HISS gives a film, in (010) orientation, of Sr2FeTaO6 (about 11 Å thick, with sulfur in place of the outermost oxygen) (remark: doubtful: the result may owe much to the strain of another method's geometry) an E_vac − E_CBM of 6.2 eV.
r2SCAN gives V2WMo2 in R-3m, no. 166 a density of states within about 0.2 eV of the Fermi energy of 0.557 states/eV per atom.
TM gives a neutral Ti vacancy defect (next to 8 Ti) in Ti4Rh3 in R-3, no. 148 (Rh-rich limit, 28-atom supercell) (remark: doubtful: it includes the strain energy of another functional's geometry) a formation energy E_f of 0.2 eV.
BEEF-vdW gives neutral antisite Cd on the Sn sublattice in PbCdSn2Se4 in Pmmm, no. 47 (32-site supercell, all Δμ = 0 relative to the elemental phases) (remark: doubtful: it includes the strain energy of another functional's geometry) a formation energy E_f of -0.2 eV.